formula	symmetry	system	theory	result
ordered Ga0.625Al0.375N	Cm	-0.75% uniaxial strain along [001]	DFT-PBEsol	maximum first-shell bond length around nitrogen 1.956 Å; ⟨ε_⊥⟩ 0.185 %
ScInAlN3	Cm	-1.2% biaxial strain in the (001) plane	DFT-PBEsol	maximum first-shell bond length around nitrogen 2.173 Å; strain perpendicular to the (001) plane 1.341 %
ScBN2	C2/m	-2.4% biaxial strain in the (001) plane	DFT-PBE	maximum first-shell bond length around nitrogen 1.532 Å; strain perpendicular to the (001) plane 2.968 %
Zr6CN5	P2/m	+2.4% uniaxial strain along [100]	DFT (r2SCAN)	maximum first-shell bond length around nitrogen 2.366 Å; ⟨ε_⊥⟩ -0.573 %